Calculations on an H atom (of a hydroxyl; nearest O at 0.967 and 2.77 Å; its O has Zn at 1.95 Å (which has 4 O), Zn at 2.03 Å (4 O)) at interstitial H (charge -1; as a hydroxyl; nearest metals Zn at 2.5 Å, Zn at 2.5 Å, Zn at 3.3 Å, Zn at 3.4 Å and Zn at 3.6 Å) in a-Ga-Zn-O (cation ratio Ga:Zn = 1:5) with r²SCAN (remark: such values missed their lab check, which had only other elements; a learned potential made the glass; it may ionize in a larger cell; metals trap two of the electrons, and in HSE06 such forms are almost never as stable as charge +1) yield a ²H quadrupole coupling constant C_Q of 0.301 MHz and an electric field gradient asymmetry parameter of 0.07.
Calculations on the niobium–strontium complex (Nb_Zr–Sr_Zr) in monoclinic zirconium dioxide (charge 0, spin 1/2, about C1 symmetry, nucleus: Zr with 7 O at 2.03 to 2.48 Å, 2.04 Å from the atom with the most spin) with HSE06 (remark: this charge is never the stable one; the isotropic part is numerically unsure by about 3 MHz; the isotropic part lacks core polarization) yield an isotropic component of the ⁹¹Zr hyperfine tensor of 15.0 MHz.
With r²SCAN on r²SCAN+rVV10 geometries, we obtain for a Br atom (bonded to Hf; Br-Hf 2.50 Å; one of 2 alike) of intact adsorbed HfBr4 on amorphous SiO2 with 2.1 OSiMe3 and 2.1 OH per nm² (coverage 0.69 per nm²) (remark: one small patch, and a learned potential made the glass; the surface is metastable, as it has a lower form) a ground-state QTAIM charge of Br of -0.58 e, a q_Bader(Br) with the core hole (hole charge included) of 0.10 e, an adsorbate Bader electron gain in the core-hole state (overstates charge transfer) of 0.11 and a full span of initial-state Br 3d5/2 XPS shifts within the set of like atoms (highest − lowest) of 0.08 eV.
With HSE06, we obtain for the aluminum–vacancy complex (Al_Si–Va_O) in tetragonal zirconium silicate in No. 141 (in its lowest form at each charge) (remark: the supercell may bias an open shell's anisotropy; not checked against measurements) a variation in defect formation energy with Fermi level at the top of the valence band, charge state +2, isotropic volume change of -1.5% of 112 meV, a variation in defect formation energy with Fermi level at the top of the valence band, charge state +2, isotropic volume change of +1.5% of -125 meV, a change in defect formation energy at -2% biaxial strain in the (001) plane for charge state +2, with the Fermi level at the VBM of 142 meV, a formation energy at -1% strain under [100] uniaxial stress relative to the unstrained crystal, charge state +2, energetically most favourable orientation, Fermi level at the valence band maximum of 17 meV and a formation energy at +1% strain under [100] uniaxial stress relative to the unstrained crystal, charge state +2, energetically most favourable orientation, Fermi level at the valence band maximum of -71 meV.
With r²SCAN, we obtain for an O vacancy near the SiO2-on-Si(001) interface after H addition to the defect (1.1 Å into the amorphous SiO2 from interface 1) (remark: one site in one model; not checked against measurements) a H passivation (binding) energy vs. interstitial H at 2.3 Å depth in amorphous SiO2, EF − EV = 0 in Si, positive if bound of 1.06 eV and an E_bind(H) referenced to H interstitial 2.3 Å deep in a-SiO2, EF = (EV + EC)/2 of Si, positive for binding of 0.92 eV.
Calculations on a Ga atom (bonded to 5 O; to 6 O without the defect; 2.44 Å from the defect) at an O vacancy with one H 4.0 Å away (charge +1; as H on metal; the missing O was bonded to 3 Ga; the metals nearest to the vacant site are Ga at 1.7 Å, Ga at 2.1 Å, Ga at 2.4 Å, Ga at 3.0 Å and Ga at 3.4 Å) in a-Ga-Zn-O (cation ratio Ga:Zn = 5:1) with HSE06 on r²SCAN geometries (remark: such values missed their lab check; a learned potential made the glass; includes a lasting rearrangement of the glass) yield a C_Q (e²qQ/h) of ⁷¹Ga of 13.1 MHz.
With rev-vdW-DF2, we obtain for the band of the rock of CH3 bonded to Si (mixed with the antisymmetric Si-C stretch of CH3 bonded to Si; the 2nd highest in wavenumber of 3 such; 2 modes per cell) at the reacting site after the step SiMe3(NMe2) → SiMe3* + NMe2* on bare Ge(100), with buckled dimers (p(2×2)) (1.3 nm² cell) (remark: not checked against measurements; the product may have lower forms) an infrared intensity per cell for polarization perpendicular to the surface of 1.3 km/mol.
With HSE06 (relaxed in HSE06), we obtain for an O vacancy in amorphous In2O3 (in cells of 150 atoms) (remark: a learned potential made the glass; not checked against measurements) an inter-site standard deviation of the lowest single-step vacancy migration energy, charge +2 of 0.32 eV.